DFT results

Cmcm Nb2B3(010) on R-3m KLaO2(10-11), fit 2 | r²SCAN+rVV10 (remark: this method failed a lab check: work of separation) | interface separation energy 1.33 J m⁻²
hexagonal BN (0001) on top of ε-GaSe (0001) | r²SCAN+rVV10 with HSE06 band edges | valence band step from GaSe to BN -1.38 eV | conduction band step from GaSe to BN 2.36 eV
Er2MgIr3 (space group P4/mmm), (103) surface | r2SCAN | WF 3.89 eV
Hf5AlSn3 (space group P6_3/mcm, hexagonal) | r2SCAN | G 75 GPa
In0.1875Al0.0625Ga0.75N/AlN interface on Al0.3125Ga0.6875N(10−10) | HSE06+SOC (remark: this method failed a lab check: barrier for holes) | valence band step from AlN to In0.1875Al0.0625Ga0.75N 0.964 eV
R-3 BiI3(0001) on R-3 SbI3(0001) | r²SCAN+rVV10 | interface separation energy 0.213 J m⁻² | shortest distance across the interface 4.11 Å | interfacial dipole shift 0.00354 eV
P-3m1 La2O3(0001) on P63/m Si3N4(0001) | r²SCAN+rVV10 | interface separation energy 3.20 J m⁻² | shortest distance across the interface 1.68 Å | interfacial dipole shift -2.21 eV
Hf4Ta2GaC5 (space group P6_3/mmc, hexagonal), partner: Cu(111) | r²SCAN+rVV10 | work of adhesion to Cu(111) (r2SCAN+rVV10) 4.61 J m⁻²
hexagonal ZnO (10-10) deposited on Ruddlesden-Popper Ba2ZrS4 (001) | r²SCAN+rVV10 | interface separation energy 1.46 J m⁻² | shortest distance across the interface 2.32 Å | interfacial dipole shift 1.44 eV
fcc Cu (111) deposited on cubic GaP (111)B | r²SCAN+rVV10 | shortest distance across the interface 2.29 Å | interfacial dipole shift -0.781 eV
ScRh4Si2 (space group Pnma), (102) surface | r2SCAN | specific surface energy 2.10 J m⁻²
DyRu2SiC (space group Cmcm, orthorhombic) | r2SCAN | K_0 198 GPa